trigonal ZrCu2P2 (#164), structure optimized with r2SCAN / PBEsol / v_F (Fermi-surface average): 6.28 ×10⁵ m/s
gaseous Zn(OH)(dmap), name: (1-dimethylamino-2-propoxo)(hydroxo)zinc / B2GP-PLYP-D3(BJ)//ωB97X-D3(BJ) (remark: not checked against measurements) / first vertical ionization energy: 8.97 eV / adiabatic IE with rearrangement upon ionization: 7.98 eV
reaction Hf(cyclo[CCHCHCHCH])* → Hf* + cyclo[CCHCHCHCH]* on Si-terminated HfSi(210) (axes b < c < a) / r2SCAN+rVV10//rev-vdW-DF2 (remark: the same calculation in rev-vdW-DF2 missed its lab check) / activation barrier relative to the adsorbed reactant: 3.00 eV
W-for-Si substitution at the (211) twin boundary in C11b WSi2, substituting on the most open Si site, one antisite atom per 0.85 nm² / r2SCAN (remark: not checked against measurements) / energy change on moving the solute from a substitutional site in bulk WSi2 to the segregation site: -3.40 eV
Sb on B's site in free-standing monolayer h-BN / HSE06 (remark: depends on the cell's size; not checked against measurements) / neutral formation energy referenced to solid Sb and α-B: 4.73 eV
gaseous TiHCl2, name: dichlorohydridotitanium / CCSD(T)//ωB97X-D3(BJ) (remark: not checked against measurements) / first vertical ionization energy: 9.06 eV / vertical EA: 1.48 eV / adiabatic electron affinity (EA_a): 1.72 eV / E(neutral) − E(anion) at the anion's equilibrium geometry: 2.13 eV
a Si vacancy near the interface of HfO2 on Si(001), 1.7 Å into the Si from interface 1, the upper (001) face of Si against HfO2, at a site bonded to 4 Si / r2SCAN (remark: one site in one model; shallow levels aren't counted; includes a wider rearrangement of the stack) / stable charge state at the Si VBM: 1 e / defect charge state with the Fermi level at the Si conduction band edge: -1 e
amorphous indium zinc oxide with an atomic In:Zn ratio of 5:1, In atom (bonded to 6 O at 2.04 to 2.50 Å), no defects, quench #1 / LAK on r2SCAN geometries (remark: such values missed their lab check, which had only other elements; a learned potential made the glass) / C_Q (e²qQ/h) of ¹¹⁵In: -305 MHz
Ni2Al3 (P-3m1), off-center H on Al's site, the 1a Al site / r2SCAN / Ω_rel (supercell size: 180 sites): -3.9 Å3 / separation between the defect atom and its nearest Ni neighbour: 1.64 Å / H defect-atom offset from the site center, Δr: 1.06 Å / Bader charge of the H defect atom: -0.33 e
two-atom system of uncharged O and Ga in free space, lowest electronic state found, relative to the separated-atom limit / scalar-relativistic ωB97M-V (remark: not checked against measurements) / interaction energy ΔE_int at 1.5 Å: -3.314 eV
wurtzite GaN (P63mc), vacancy of Ga next to interstitial H, charge 0, spin 1, about Cs symmetry, nucleus: H with 1 N at 1.03 Å, part of the defect, 2.73 Å from the atom with the most spin / DD-PBE0 on HSE06 geometries / ¹H Fermi contact coupling: 0.54 MHz / ¹H anisotropic hyperfine constant b (A∥ = a + 2b): -1.41 MHz / Voronoi spin population of the atom: 0.009 electrons
gas-phase dissociative electron attachment e⁻ + HfCp2F2 → HfCp2F + F⁻ / PBE0-D3(BJ)//ωB97X-D3(BJ) (remark: not checked against measurements) / E_th (thermochemical, 0 K): 2.85 eV